Calculations on Cs₅BaI₆ (space group No. 12) with r²SCAN+rVV10 yield a minimum barium–iodine bond distance d_min of 3.50 Å and a minimum cesium–iodine bond distance d_min of 3.78 Å.